Nb4MnPt5 in #123 | r2SCAN | unsigned on-site spin magnetic moment (Mn, w/ SOC) 4.04 Bohr magnetons
LiNpF6 in #12 | r²SCAN+U | unsigned on-site spin magnetic moment (Np, w/ SOC) 1.66 Bohr magnetons | net spin magnetisation including spin-orbit coupling 1.89 μB per formula unit
PbFeZr(PO4)3 in #161 | r²SCAN+U | unsigned on-site spin magnetic moment (Fe, w/ SOC) 4.03 Bohr magnetons
ScUZr2N4 in P2/m | r2SCAN | unsigned on-site spin magnetic moment (U, w/ SOC) 1.00 Bohr magnetons
CsPuCl6 in #163 | r²SCAN+rVV10 | unsigned on-site spin magnetic moment (Pu, w/ SOC) 2.94 Bohr magnetons
BaAc2MnS5 in #140 | r²SCAN+rVV10 | unsigned on-site spin magnetic moment (Mn, w/ SOC) 3.99 Bohr magnetons
GdIr3B2 in #191 | r2SCAN | unsigned on-site spin magnetic moment (Gd, w/ SOC) 7.17 Bohr magnetons | net spin magnetisation including spin-orbit coupling 7.33 μB per formula unit
Tl3MnSn2Se6 in #12 | r²SCAN+rVV10 | unsigned on-site spin magnetic moment (Mn, w/ SOC) 4.32 Bohr magnetons
AgPuSe2 in #113 | r²SCAN+rVV10 | unsigned on-site spin magnetic moment (Pu, w/ SOC) 4.64 Bohr magnetons | net spin magnetisation including spin-orbit coupling 4.85 μB per formula unit
Hf2Fe2Al in #71 | r2SCAN | unsigned on-site spin magnetic moment (Fe, w/ SOC) 1.79 Bohr magnetons
CsTl2MnBr6 in P21/c | r²SCAN+U+rVV10 | unsigned on-site spin magnetic moment (Mn, w/ SOC) 4.05 Bohr magnetons | net spin magnetisation including spin-orbit coupling 4.01 μB per formula unit
Cs2PuI4Cl2 in #12 | r²SCAN+U | unsigned on-site spin magnetic moment (Pu, w/ SOC) 3.84 Bohr magnetons
Pb3Mn3(TeO6)(PO4)2 in P321 | r²SCAN+U | unsigned on-site spin magnetic moment (Mn, w/ SOC) 4.06 Bohr magnetons | net spin magnetisation including spin-orbit coupling 5.00 μB per formula unit
TaFe4Ag in F-43m | r2SCAN | unsigned on-site spin magnetic moment (Ta, w/ SOC) 0.89 Bohr magnetons | unsigned on-site spin magnetic moment (Fe, w/ SOC) 2.55 Bohr magnetons | net spin magnetisation including spin-orbit coupling 8.50 μB per formula unit
TlCrCl3 in #62 | r²SCAN+U+rVV10 | unsigned on-site spin magnetic moment (Cr, w/ SOC) 3.42 Bohr magnetons
KNa2PuCl6 in #146 | r²SCAN+rVV10 | unsigned on-site spin magnetic moment (Pu, w/ SOC) 4.55 Bohr magnetons | net spin magnetisation including spin-orbit coupling 4.85 μB per formula unit
MnTi2Te6 in #12 | r²SCAN+rVV10 | unsigned on-site spin magnetic moment (Mn, w/ SOC) 3.67 Bohr magnetons | unsigned on-site spin magnetic moment (Ti, w/ SOC) 0.18 Bohr magnetons | net spin magnetisation including spin-orbit coupling 3.53 μB per formula unit
GdHIF in R-3m | r²SCAN+rVV10 | unsigned on-site spin magnetic moment (Gd, w/ SOC) 6.84 Bohr magnetons
Rb3Pb2MnF9 in #164 | r²SCAN+U | unsigned on-site spin magnetic moment (Mn, w/ SOC) 4.24 Bohr magnetons | net spin magnetisation including spin-orbit coupling 5.00 μB per formula unit
Fr2AuCl4 in #123 | r²SCAN+rVV10 | unsigned on-site spin magnetic moment (Au, w/ SOC) 0.43 Bohr magnetons
RbBe2PuCl8 in R-3 | r²SCAN+U | unsigned on-site spin magnetic moment (Pu, w/ SOC) 4.58 Bohr magnetons | net spin magnetisation including spin-orbit coupling 4.86 μB per formula unit
Ni3Pt4Zn2 in #12 | r2SCAN | unsigned on-site spin magnetic moment (Pt, w/ SOC) 0.16 Bohr magnetons | net spin magnetisation including spin-orbit coupling 2.71 μB per formula unit
NaAc3Mn2O9 in #164 | r²SCAN+U | unsigned on-site spin magnetic moment (Mn, w/ SOC) 2.50 Bohr magnetons
AcPuTe2 in #166 | r²SCAN+rVV10 | unsigned on-site spin magnetic moment (Pu, w/ SOC) 5.18 Bohr magnetons | net spin magnetisation including spin-orbit coupling 5.68 μB per formula unit
K8PuO6 in R-3 | r²SCAN+rVV10 | unsigned on-site spin magnetic moment (Pu, w/ SOC) 0.00 Bohr magnetons | net spin magnetisation including spin-orbit coupling 0.00 μB per formula unit
HfMn2Pd9 in P4/mmm | r2SCAN | unsigned on-site spin magnetic moment (Mn, w/ SOC) 4.16 Bohr magnetons
Y7FeI12 in #148 | r²SCAN+rVV10 | unsigned on-site spin magnetic moment (Fe, w/ SOC) 0.75 Bohr magnetons | net spin magnetisation including spin-orbit coupling 1.00 μB per formula unit
BiMnFeAmO6 in #4 | r²SCAN+U | unsigned on-site spin magnetic moment (Mn, w/ SOC) 2.74 Bohr magnetons | unsigned on-site spin magnetic moment (Fe, w/ SOC) 3.33 Bohr magnetons | unsigned on-site spin magnetic moment (Am, w/ SOC) 5.22 Bohr magnetons | net spin magnetisation including spin-orbit coupling 1.17 μB per formula unit
KNpGeO5 in #15 | r²SCAN+U | unsigned on-site spin magnetic moment (Np, w/ SOC) 1.70 Bohr magnetons
PaPuO6 in #87 | r2SCAN | unsigned on-site spin magnetic moment (Pu, w/ SOC) 0.96 Bohr magnetons
CsTlWBr6 in #163 | r²SCAN+U+rVV10 | unsigned on-site spin magnetic moment (W, w/ SOC) 1.37 Bohr magnetons | net spin magnetisation including spin-orbit coupling 1.94 μB per formula unit
LaNiPoO6 in C2 | r²SCAN+U | unsigned on-site spin magnetic moment (Ni, w/ SOC) 0.97 Bohr magnetons | net spin magnetisation including spin-orbit coupling 1.00 μB per formula unit